CoGeSn (F4̄3m, #216), (110) surface, 18.7 Å thick by DFT-LDA → computed band gap 0.0 eV
MoAl2 (Cmcm), (001) surface, 11.0 Å film by HSE06 hybrid DFT → computed band gap 0.0 eV [experimental value: bulk MoAl2 (phase not stated): band gap = 0 eV (metallic, no gap)]
Fe₂Ni₂PdPt (P4/mmm, #123), (110) surface, 5.6 Å thick by HSE06 hybrid DFT → computed band gap 0.0 eV
PtS₂Se₄SnZr (Cm, #8) by HSE06 hybrid DFT → computed band gap 1.4 eV
Na3AuCo4O8 (Imm2) by DFT (PBEsol) → computed band gap 0.4 eV
AtIPb (Cm, #8) by HSE06 hybrid DFT → computed band gap 2.5 eV
AlC₂OTi₄ (Amm2, #38) by HSEsol → computed band gap 0.0 eV
ordered BaMo₀.₅W₀.₅O₃ (Fm3̄m, #225) by HSE06 hybrid DFT → computed band gap 0.0 eV
Al₂CuPd₆ (Fmmm, #69), (100) surface, 6.0 Å thick by DFT (PBEsol) → computed band gap 0.0 eV
Ba₂S₃Y, (010) film, thickness ≈ 13 Å, indices referred to the ordered cell, Se substituted for the outermost S by HSE06 hybrid DFT → computed band gap 0.0 eV
F₈Zn₂Zr (C2/m, #12), (100) surface, 9.4 Å thick by HSE06 hybrid DFT → computed band gap 7.1 eV
MoNb₅ (P4/mmm, #123), (110) surface, 6.9 Å thick by r2SCAN meta-GGA → computed band gap 0.0 eV
Ag₂AlF₅, (010) film, ~14 Å thick, indexed on the ordered crystal's axes by HSE06 hybrid DFT → computed band gap 2.8 eV
BrCsF₂Sn (Cm, #8) by HSE06 hybrid DFT → computed band gap 3.8 eV
C₂CoPu (Amm2, #38) by r2SCAN+SOC → computed band gap 0.0 eV
valentinite (antimony sesquioxide), (001) surface, 5.4 Å thick by HSE06@PBE → computed band gap 1.4 eV [experimental value: bulk Sb2O3 (orthorhombic, Pccn): optical gap = 3.3 eV]